First-principles data

| Crystal | Space group | System | Theory | Remark | Result |
|---|---|---|---|---|---|
| monoclinic Ta₂WC₃ | C2/m | +2.4% [010] uniaxial strain | PBEsol | - | volume 10.8 Å³/atom |
| Nb7MoN8 | Pmm2 | - | MACE-MPA-0 (machine-learned potential) | - | volume 10.9 Å³/atom |
| orthorhombic Hf₂NbTi₂C₅ | Imm2 | (001) in-plane biaxial strain of +2%, no out-of-plane cell relaxation | PBEsol | - | density of states within about 0.2 eV of the Fermi level 0.230 states/eV per atom; energy relative to the unstrained cell 17.57 meV/atom; mean in-plane stress, positive in tension 12.27 GPa |
| trigonal AuAlAsCl | P3m1 | - | PBE+rVV10L | - | density of states within about 0.2 eV of the Fermi level 0.405 states/eV per atom |
| triclinic Si₉Ge₃N₁₆ | P1 | - | PET-OMat-S (machine-learned potential) | - | volume 11.2 Å³/atom |
| tetragonal Th₂BiN₂ | I4/mmm | under 1 GPa | PBEsol | - | lowest optical phonon at the zone centre (negative if imaginary) 59.31 cm⁻¹ |
| cubic NaMoS₃ | Pm3̄m | under 3 GPa | LDA | - | lowest optical phonon at the zone centre (negative if imaginary) -38.46 cm⁻¹ |
| orthorhombic Ni₅Al₃ | Cmmm | - | PBEsol | doubtful: the k-mesh, or the interpolation on it, may be too coarse | density of states within about 0.2 eV of the Fermi level 0.475 states/eV per atom |